Q: What does LDA give for trigonal BaGaGeH (11-20) [P3m1] (thickness t = 6.5 Å) (remark: doubtful: it includes the strain energy of another functional's geometry)?
A: The surface energy γ is 0.94 J/m².